Computed values

crystal & symmetry & case & functional & remark & result \\
\hline
Ni3SnS4 & P-43m & - & PBEsol+SOC & - & density of states within about 0.2 eV of the Fermi level 0.933 states/eV per atom \\
Ga3Ba4Si & Pmm2 & - & WC & - & density of states within about 0.2 eV of the Fermi level 0.980 states/eV per atom \\
beta-PtTi & - & - & PBEsol+SOC & - & density of states within about 0.2 eV of the Fermi level 1.382 states/eV per atom \\
Mn4YBaP4 & P4/mmm & at 4.5 GPa & HSE06 & doubtful: the cell isn't fully relaxed & density of states within about 0.2 eV of the Fermi level 0.310 states/eV per atom; spin polarisation near the Fermi level -45.74 %; largest spin moment on one atom 4.046 μB \\
MoW2ZrC4 & C2/m & - & PBEsol & - & density of states within about 0.2 eV of the Fermi level 0.412 states/eV per atom \\
Al2Mo & P6422 & - & HSE06 & - & density of states within about 0.2 eV of the Fermi level 0.544 states/eV per atom \\
dimolybdenum phosphide & I4/mcm & - & PBEsol & - & density of states within about 0.2 eV of the Fermi level 0.736 states/eV per atom; shear modulus (Hill average) 80.57 GPa; Young's modulus (Hill average) 218.8 GPa; elastic constant C11 455.4 GPa; elastic constant C12 199.8 GPa; elastic constant C13 229.0 GPa \\
BiSnO4 & I-4m2 & - & LDA & - & density of states within about 0.2 eV of the Fermi level 0.282 states/eV per atom \\